Computed values

Within ωB97M-V//ωB97X-D3(BJ), gaseous Cr(C2H4)(CO)4 (name: tetracarbonyl(ethylene)chromium) is found to have a change in the anion's energy on relaxing from the neutral's geometry of -0.30 eV.